Computed values

We ran r2SCAN on HSE06 geometries on Ag_Hf in baddeleyite-type HfO2 (charge +2, spin 1/2, about C1 symmetry, nucleus: O with 1 Ag at 2.07 Å and 3 Hf at 2.17 to 2.36 Å, 2.71 Å from the atom with the most spin) (remark: in a test radical the isotropic part was over 25% off the all-electron value) and found that its a_iso(¹⁷O) is -4.94 MHz and its ¹⁷O anisotropic HFCC A_aniso (A∥ = A_iso + 2A_aniso) is -4.96 MHz.

When the Ag_Zn-Sn_Zn complex in wurtzite OZn (charge +2, spin 1/2, about C1 symmetry, nucleus: O with 3 Zn at 1.95 to 2.00 Å and 1 Ag at 2.03 Å, 2.03 Å from the atom with the most spin) is calculated with r2SCAN on HSE06 geometries (remark: in a test radical the isotropic part was over 25% off the all-electron value), the a_iso(¹⁷O) is -30.7 MHz and the ¹⁷O anisotropic HFCC A_aniso (A∥ = A_iso + 2A_aniso) is -28.4 MHz.

We ran r2SCAN on HSE06 geometries on N on O's site next to N on O's site in monoclinic ZrO2 (P21/c) (charge +2, spin 1, on the O site with 3 Zr at a mean 2.09 Å and the O site with 3 Zr at a mean 2.09 Å, about C1 symmetry, nucleus: O with 3 Zr at 2.07 to 2.12 Å, 2.67 Å from the atom with the most spin) (remark: the ground state is unsure; in a test radical the isotropic part was over 25% off the all-electron value) and found that its a_iso(¹⁷O) is -4.74 MHz and its ¹⁷O anisotropic HFCC A_aniso (A∥ = A_iso + 2A_aniso) is -2.18 MHz.

When the N_O-V_Al complex in theta-Al2O3 (C2/m, monoclinic) (charge 0, spin 1, on the Al site with 4 O at a mean 1.77 Å and the O site with 3 Al at a mean 1.83 Å, about Cs symmetry, nucleus: O with 1 N at 1.27 Å and 2 Al at 1.94 to 1.95 Å, 1.27 Å from the atom with the most spin) is calculated with PBEsol on HSE06 geometries, the a_iso(¹⁷O) is -18.4 MHz, the ¹⁷O anisotropic HFCC A_aniso (A∥ = A_iso + 2A_aniso) is 15.9 MHz, the ¹⁷O NQCC is -7.79 MHz and the net unpaired spin inside the atomic Voronoi polyhedron is 0.357 electrons.